Task: estimate the r²SCAN result for B_i diffusion in WC (P-6m2) (boron kicking out lattice C, highest saddle for diffusion in 3D, B next to 2 C and 2 W).
Answer: minimum B-C distance 1.55 Å, minimum B-W distance 1.87 Å, distance between the B atom and the closest W site of the perfect lattice 1.50 Å and B jump distance 2.21 Å

Task: estimate the rev-vdW-DF2//r²SCAN+rVV10 result for the reaction 1/2 Br2(g) → Br(surface) on Br adsorbed on clean Ru(10-10), coverage 17.4 nm⁻² (surface area of 0.92 nm² per cell) (remark: r2SCAN+rVV10 missed its lab check; a lower structure may exist; a rebuilt layer, which a real surface needn't reach; its electronic state is in doubt; r2SCAN+rVV10's magnetism here may be an artefact).
Answer: mean energy of reaction for building up this coverage from zero -1.16 eV and interval-averaged reaction energy (coverage from 13.1/nm² to the current coverage) -0.24 eV

Q: What does r²SCAN+rVV10 give for a ferroelectric Pca2_1 HfO2(001) film sandwiched between Mo(110) electrodes under short-circuit conditions (8 cation planes thick, bcc Mo strained to fit the film, abrupt single-domain model, polarization counted from cubic fluorite, with 1 O removed for each outermost cation at its top interface) (remark: not checked against measurements; an energy is sensitive to the k-mesh)?
A: The E_up − E_down per unit area is 0.46 J m⁻².

Task: estimate the PBEsol on r²SCAN+rVV10 geometries result for a ferroelectric Pca2_1 Hf0.5Zr0.5O2(001) film sandwiched between Mo(110) electrodes under short-circuit conditions (8 cation planes thick, ordered alloy, bcc Mo strained to fit the film, abrupt single-domain model, polarization counted from cubic fluorite, with 1 O added for each outermost cation at its top interface, polarized toward the top interface) (remark: not checked against measurements).
Answer: out-of-plane internal field E_int in the film (positive if parallel to the polarization) 0.1 MV/cm

Task: estimate the DD-RSH-CAM result for zinc-site tin in ordered Mg0.5Zn0.5O (Pmc21) (ordered alloy) (remark: a charge may not be stable).
Answer: emission FWHM at 300 K for hole capture in charge state +1 0.67 eV

Q: What does r²SCAN give for an O atom (neighbours Ga at 1.86 Å (which has 4 O), Ga at 1.88 Å (4 O), Zn at 1.90 Å (3 O); 2.85 Å from the defect) at an O vacancy (charge +2; the missing O was bonded to 1 In, 1 Ga and 2 Zn; nearest metals Ga at 2.5 Å, In at 2.6 Å, Zn at 2.6 Å, Zn at 3.4 Å and Ga at 3.5 Å) in amorphous 1:2:1 indium-gallium-zinc oxide (remark: such values missed their lab check; a learned potential made the glass)?
A: The ¹⁷O quadrupole coupling constant (C_Q) is 6.62 MHz and the EFG asymmetry parameter η is 0.28.

Q: What does DD-r²SCAN give for germanium-site hafnium complexed with an oxygen-site vacancy in α-quartz GeO2 (P3121) (most stable configuration of each charge state) (remark: not checked against measurements)?
A: The ΔV_rel (q = +2, E_F = E_V) is 5.8 Å³, the relaxation volume of the defect with charge +2, electron chemical potential at the CBM is 20.9 Å³, the change in formation energy per unit tensile biaxial strain in the (001) plane for charge state +2 with the Fermi level at the valence band maximum is 10 meV/%, the minimum ∂E_form/∂ε over orientations, uniaxial tension along [100] with lateral relaxation, charge state +2, Fermi level at E_v is -2 meV/% and the strain coefficient of the formation energy (tension positive) for uniaxial loading along [100] with free lateral relaxation, most positive over orientations, charge +2, Fermi level at E_V is 10 meV/%.

Task: estimate the transition-state theory on r²SCAN+rVV10 result for one He atom in As2Se3 (amorphous) (at the bottleneck of one simulation cell, centered 2.32 Å from the nearest atom of the unperturbed glass, shortest guest–host contact He···As 2.68 Å) (remark: not checked against measurements; a learned potential made the glass; uncertain by an order of magnitude or more; a real film may be far more permeable).
Answer: log_10 of the 25 °C dilute-gas permeability through that cell, expressed in mol s⁻¹ m⁻¹ Pa⁻¹ -20.9, log_10 of the 200 °C dilute-gas permeability through that cell, expressed in mol s⁻¹ m⁻¹ Pa⁻¹ -18.0 and log_10 of the 400 °C dilute-gas permeability through that cell, expressed in mol s⁻¹ m⁻¹ Pa⁻¹ -16.6

Task: estimate the harmonic transition-state theory on rev-vdW-DF2 result for the Si2H6* → SiH3SiH2* + H* step on Si-terminated Mo3Si(110) at a N(CH3)2 precoverage of 3.7 nm⁻² (in-plane cell area 1.35 nm²) (remark: this method missed its lab check on clean surfaces' barriers; the layer rearranges into a higher form than its reference, and a lower one may exist; an adsorbate has partly split; the saddle has no imaginary mode on a rigid slab; the search may have missed a lower arrangement of the layer).
Answer: 300 °C reverse rate constant per site at unit coverages, log10(k/s⁻¹) 8.9

Task: estimate the HSE06-D3(BJ)//r²SCAN+rVV10 result for the etch step (*NH)(*O)Si(OH)2 + H2O(g) + H2O(g) → (*O)Si(OH)3 + *NH2 + H2O(g) (H2O breaking the Si-N back bond, with a second H2O as the proton's relay; once the site has reacted with 1 H2O) on amorphous Si2N2O with 1.7 × 10¹⁴ NH2/cm², 3.4 × 10¹⁴ OH/cm² and 3.4 × 10¹⁴ NH/cm² (initial d(Si-O) = 1.62, 1.63, 1.66 Å and d(Si-N) = 1.71 Å at the reacting Si, 1.71 Å bond broken, cell area 1.18 nm²) (remark: not checked against measurements; one patch of a glass that a learned potential made; one site of one small amorphous model; the surface is metastable, as it has a lower form).
Answer: E_coads (both molecules before reaction, negative when bound) -1.52 eV

Task: estimate the r²SCAN result for an interstitial nickel atom in monoclinic HfO2 (P21/c) (spin-polarized, total moment 0 μB at charge state 0 and 1 μB at charge state -1) (remark: one charge is never the lowest (negative U); one charge would lose its carrier to a band; such values missed their lab check).
Answer: Franck–Condon relaxation energy in charge state 0 after a vertical transition from charge state -1 1.06 eV, S (q = 0, from the q = -1 geometry) 26, effective phonon energy ħΩ in charge state 0, along the 0/-1 configuration coordinate 34 meV and effective phonon energy ħΩ in charge state -1, along the 0/-1 configuration coordinate 25 meV

Task: estimate the optB88-vdW//rev-vdW-DF2 result for BF3 adsorbed on the Ir(100) surface (remark: the same calculation in rev-vdW-DF2 missed its lab check).
Answer: E_ads (negative if bound) -0.26 eV and formation energy referenced to gas-phase HF, BH3 and H2 -4.49 eV

Task: estimate the BEEF-vdW + harmonic transition-state theory on rescaled rev-vdW-DF2 geometries and vibrations result for phosphorus outdiffusion at the niobium (110) surface (1.6 P per nm², outward diffusion, most stable site at 2.15–4.3 Å depth to most stable site on the surface) (remark: not checked against measurements).
Answer: log₁₀[k(200 °C)/s⁻¹] -2.2, log₁₀[k(300 °C)/s⁻¹] 0.4 and log₁₀[k(400 °C)/s⁻¹] 2.3

Task: estimate the finite-field PBEsol result for those unreacted Si-H bonds that were held in place (8 per cell) around the step SiH2Cl* → SiH* + HCl(g) (at two bonded surface atoms (Ge-SiH2Cl and Ge-H)) on H/Si(110) (H-capped everywhere but the reacting site) (in-plane cell area of 1.3 nm²) (remark: not checked against measurements; the product may have lower forms; each bond is taken as a local mode).
Answer: total IR intensity of their stretching modes after the reaction step (electric field normal to the surface) 38 km/mol

Task: estimate the ωB97M-V/SMD//B3LYP-D4 result for the aqueous cleavage of the Ge-O bond of Ge(OH)F2-OSiH3 (a cluster model of SiGe's oxide) by water (3 further explicit waters, in pure water, associative path) (remark: this method missed its lab check).
Answer: electronic energy of the reactant complex relative to the isolated reactants -32.3 kJ/mol, E_el(INT1, adduct) − E_el(separated reactants) -71.3 kJ/mol, electronic energy of the second transition state (formation of the Ge–O bond) with respect to the isolated reactants -49.7 kJ/mol, electronic energy of the addition intermediate Int2 relative to the separated-reactant asymptote -72.3 kJ/mol, ΔE(TS3) vs. separated reactants (2 H transfers) -44.6 kJ/mol and third-intermediate (adduct) electronic energy relative to the reactants at infinite separation -45.3 kJ/mol

Q: What does one-shot HSE06 on r²SCAN+rVV10 orbitals and geometries give for a free-standing (010) film of 6 cation layers cut from polar orthorhombic (Pca21) ZrO2 (polar axis c, 2×1 cell, bare, doped with 2 N for O and 1 O vacancy per 54 Å² cell, dopants in the outermost cation layer) (remark: the same calculation in r2SCAN+rVV10 missed its lab check; includes a rearrangement of a face with the dopants in the middle)?
A: The ΔE_seg referenced to the centre of the slab (negative favours segregation) is -0.041 eV per N.